Crystal & Space group & System & Method & Result \\
\hline
Ag₂Tl₂AsCl & Pmn2₁ & uniaxial [001] strain of +2% & PBE & longest Ag–neighbour distance in the first coordination sphere 2.727 Å; avg. transverse strain εT -1.174 % \\
Ag₂HfMoF₁₂ & Cmmm & uniaxial [010] strain of -2% & rev-vdW-DF2 & longest Ag–neighbour distance in the first coordination sphere 2.459 Å; avg. transverse strain εT 0.247 % \\
AgAlTe₂ & Amm2 & - & PBE+D3(BJ) & longest Ag–neighbour distance in the first coordination sphere 2.949 Å \\
AgInAsCl & I212121 & +2% biaxial strain in the (001) plane & PBE & longest Ag–neighbour distance in the first coordination sphere 2.549 Å; strain component in the direction normal to (001) -2.038 % \\
Ag₅CuSn₂ & Pmm2 & uniaxial [100] strain of +0.75% & PBEsol & longest Ag–neighbour distance in the first coordination sphere 2.998 Å; avg. transverse strain εT -0.245 % \\
LiAgF₄ & P2₁/c & uniaxial [100] strain of +3% & PBEsol & longest Ag–neighbour distance in the first coordination sphere 1.931 Å; avg. transverse strain εT -0.954 % \\
Ag3Cu3Bi2 & Pmm2 & +1.5% biaxial strain in the (001) plane & PBE & longest Ag–neighbour distance in the first coordination sphere 3.236 Å; strain component in the direction normal to (001) -2.921 % \\
KSc₂AgO₄ & C2/m & uniaxial [100] strain of +1.5% & PBEsol & longest Ag–neighbour distance in the first coordination sphere 2.213 Å; avg. transverse strain εT -0.308 % \\
AgAuS & Cmcm & +0.75% (001) biaxial strain & PBEsol & longest Ag–neighbour distance in the first coordination sphere 2.415 Å \\
Ag2Ni3Sn2 & Cm & -1.5% biaxial strain in the (010) plane & PBEsol & longest Ag–neighbour distance in the first coordination sphere 3.172 Å; strain component in the direction normal to (010) 1.888 % \\
MoAg & Cmmm & -2.4% (010) biaxial strain & PBEsol & longest Ag–neighbour distance in the first coordination sphere 2.937 Å; strain component in the direction normal to (010) 3.389 % \\
InAg₃O₂ & Cmme & 8 GPa & r²SCAN & longest Ag–neighbour distance in the first coordination sphere 2.127 Å; relative change in volume ΔV/V0 -15.29 % \\